Calculated properties

β-Si$_{3}$N$_{4}$, H in an interstitial position neighboring Mg replacing Si, charge 0, spin 1/2, about Cs symmetry, nucleus: Si with 4 N at 1.71 to 1.73 Å, 1.73 Å from the atom with the most spin / DD-PBE0 on HSE06 geometries (remark: the isotropic part lacks core polarization) / ²⁹Si Fermi contact term: 26.1 MHz / anisotropic part b of the silicon-29 hyperfine interaction (where A∥ = a + 2b): 0.40 MHz
diamond cubic Si (Fd$\bar{3}$m), vacancy, charge -1, spin 1/2, about C2v symmetry, nucleus: Si with 4 Si at 2.36 to 2.40 Å, 2.4 Å from the atom with the most spin, mean of 2 alike / r2SCAN on HSE06 geometries (remark: not the lowest state that a search found; the ground state is unsure; the isotropic part lacks core polarization) / ²⁹Si Fermi contact term: -40.1 MHz / anisotropic part b of the silicon-29 hyperfine interaction (where A∥ = a + 2b): -5.41 MHz
4H-SiC (P6$_{3}$mc), N in an interstitial position, 4H polytype, charge 0, spin 1/2, about Cs symmetry, nucleus: Si with 1 N at 1.71 Å and 3 C at 1.84 to 1.91 Å, 2.52 Å from the atom with the most spin, mean of 2 alike / DD-PBE0 on HSE06 geometries (remark: the isotropic part lacks core polarization) / ²⁹Si Fermi contact term: -76.2 MHz / anisotropic part b of the silicon-29 hyperfine interaction (where A∥ = a + 2b): -4.43 MHz
zincblende SiGe, C in an interstitial position, an ordered alloy, charge -1, spin 1/2, about Cs symmetry, nucleus: Si with 1 C at 1.78 Å and 3 Ge at 2.37 to 2.51 Å, 2.79 Å from the atom with the most spin / DD-PBE0 on HSE06 geometries (remark: the isotropic part lacks core polarization) / ²⁹Si Fermi contact term: -46.6 MHz / anisotropic part b of the silicon-29 hyperfine interaction (where A∥ = a + 2b): -0.65 MHz
α-quartz SiO2 (P3221), Ge on Si's site next to N on O's site, charge +1, spin 1, about C1 symmetry, nucleus: Si with 3 O at 1.58 Å and 1 N at 1.81 Å, 1.81 Å from the atom with the most spin / r2SCAN on HSE06 geometries (remark: the isotropic part lacks core polarization) / ²⁹Si Fermi contact term: 22.7 MHz / anisotropic part b of the silicon-29 hyperfine interaction (where A∥ = a + 2b): -0.24 MHz